r2SCAN meta-GGA gives Sc3AlN [Pm-3m] a γ (most stable face and termination) of 1.30 J m⁻² and a work function Φ for the most stable facet and termination of 3.37 eV.
r²SCAN+rVV10 predicts that InMo<sub>3</sub>Te<sub>3</sub> [P6<sub>3</sub>/m] has a γ (most stable face and termination) of 0.18 J m⁻².
r2SCAN meta-GGA predicts that CaScBi [P4/nmm] has a γ (most stable face and termination) of 0.42 J m⁻² and a work function Φ for the most stable facet and termination of 2.22 eV.
r2SCAN meta-GGA predicts that Tl<sub>2</sub>Sc<sub>3</sub>Te<sub>6</sub> [C2/m] has a γ (most stable face and termination) of 0.15 J m⁻².